DFT results

DFT-PBEsol run on SnCdCa [P6_3/mmc, #194] finished: density of states within about 0.2 eV of the Fermi level = 0.266 states/eV per atom
SevenNet-0 (machine-learned potential) run on CaCu3Si2 [P6/mmm] finished: volume = 15 Å³ per atom
HISS run on Pt3GdGe [P4mm, #99] finished: transverse speed of sound in a polycrystal = 2.052 km/s, elastic Debye temperature = 257.9 K
MACE-MPA-0 (machine-learned potential) run on AlMo3Nb3Zr [R3, #146] finished: volume = 17 Å³ per atom
TASK run on MnTlAgTe2 [F222, #22], external pressure of 2 GPa finished: largest spin moment on one atom = 4.437 μB
DFT-r2SCAN run on SnIn4Se8 [R3m, #160], [1-100] axis strained uniaxially by -1.5% finished: lattice constant a = 7.891 Å, lattice constant c = 19.51 Å, density = 5.660 g/cm³, mean distance to the nearest neighbour = 2.646 Å, shortest distance from Sn to its first shell of neighbours = 2.649 Å, longest distance from Sn to its first shell of neighbours = 2.843 Å
HSE06+BSE run on CaPAsO6 [P312, #149], lattice parameters set to CaSbAsO6 values finished: binding energy of the lowest direct exciton = 0.995 eV, energy of the lowest bright exciton = 3.614 eV, refractive index at 589 nm with excitons = 1.951
HSE06+D3(BJ) run on C16H6S6 [C2/c, #15], external pressure of 0.5 GPa finished: computed smallest direct gap = 2.376 eV, hole mass (harmonic mean over directions) = 1.181 m_e
PET-MAD-S 1.6+D3(BJ) (machine-learned potential) run on Ga8Se5S3 [P3m1] finished: volume = 23 Å³ per atom
r²SCAN+D3(BJ) run on C26H26I2N2S3 [P-1, #2] (remark: doubtful: it includes the strain energy of another functional's geometry) finished: formation energy = -0.1 eV per atom
DFT-PBEsol run on Mg5S3Se2 [Cm, #8] finished: hole mass (harmonic mean over directions) = 0.894 m_e
DFT-PBEsol run on InFe6Si [R-3m, #166], non-spin-polarized finished: lattice constant a = 3.936 Å, lattice constant c = 20.52 Å, density = 8.651 g/cm³, mean distance to the nearest neighbour = 2.325 Å